HSE06 run on Ca2PdAu (Fm-3m, cubic) finished: frequency of the lowest Γ-point optical mode (negative values denote imaginary frequencies) = 48.84 cm-1
mBJ run on magnesium boronitride (Mg3BN3) (P63/mmc, hexagonal), -0.8% equibiaxial strain in (10-10) finished: calculated E_gap = 2.4 eV
CAM-B3LYP run on Ba2BiInS5 (Cmc21) finished: calculated E_gap = 5.4 eV; vs experimental value: band gap = 1.55 eV
HSE06 run on Rb2HgSiSe4 (I-42m, tetragonal), in the K2HgSiSe4 lattice finished: ⟨d_NN⟩ = 2.614 Å, average distance from the Rb site to its 14 nearest neighbors = 3.655 Å
r2SCAN run on CaTiF6 (Fm-3m), +2% uniaxial strain along [110], other dimensions held finished: static relative permittivity = 6
LDA run on Mg2HgZnTeS3 (Cm) finished: calculated E_gap = 1.1 eV
PBEsol run on Pd9InSb2 (P-3m1), +6.75% shear strain between [0001] and [1-100] finished: density of states within about 0.4 eV of the Fermi energy = 0.389 states/eV per atom, strain energy per atom = 11.23 meV atom⁻¹, shearing stress = 3.185 GPa
PBEsol run on Mg4HgSSe4 (R3m, rhombohedral) finished: CBM effective mass = 0.12 mₑ